With r2SCAN on r2SCAN+rVV10 geometries, we obtain for one H2O molecule in organosilicate glass (SiCOH) with two methyl groups to three Si (modelled as Si27C18O45H54) (at one cell's bottleneck, centred 2.19 Å from the nearest atom of the undisturbed glass, closest contact H to H 2.23 Å) (remark: not checked against measurements; the glass is a bond-switching model; a lower path may be missing; the top is approximate, as no saddle converged) an Ea for permeation (highest transition state on the easiest route through the glass vs. the free gas) of -0.11 eV and an energy barrier for diffusion along the easiest path through the glass (highest point minus lowest-energy site) of 0.22 eV.

Calculations on one H2 molecule in vitreous Al₂SiO₅ (at one supercell's bottleneck, ringed by 3 Al, 3 Si and 6 O atoms and centred 1.74 Å from the nearest atom of the empty host, with a closest H–O contact of 2.06 Å) with r2SCAN+rVV10 (remark: not checked against measurements; a learned potential made the glass) yield an Ea for permeation (highest transition state on the easiest route through the glass vs. the free gas) of 0.86 eV, an energy barrier for diffusion along the easiest path through the glass (highest point minus lowest-energy site) of 0.93 eV and a ZPVE contribution to the permeation energy barrier of 0.16 eV.

Calculations on one Kr atom in fluorosilicate glass (SiOF) with 7% F (modelled as Si36F8O68) (at one cell's bottleneck, in a ring of 11 Si and 11 O atoms, centred 2.11 Å from the nearest atom of the undisturbed glass, closest contact Kr to O 2.88 Å) with PBE0-D3(BJ) on r2SCAN+rVV10 geometries (remark: not checked against measurements; the glass is a bond-switching model) yield an Ea for permeation (highest transition state on the easiest route through the glass vs. the free gas) of 1.02 eV and an energy barrier for diffusion along the easiest path through the glass (highest point minus lowest-energy site) of 1.26 eV.

Calculations on one HCl molecule in vitreous Si₄O₅N₂ (at one supercell's bottleneck, ringed by 7 Si, 3 N and 4 O atoms and centred 2.14 Å from the nearest atom of the empty host, with a closest H–O contact of 1.55 Å) with r2SCAN on r2SCAN+rVV10 geometries (remark: not checked against measurements; a learned potential made the glass; for the intact gas, which may also react with the glass; a lower path may be missing; the top is approximate, as no saddle converged) yield an Ea for permeation (highest transition state on the easiest route through the glass vs. the free gas) of 3.07 eV and an energy barrier for diffusion along the easiest path through the glass (highest point minus lowest-energy site) of 2.96 eV.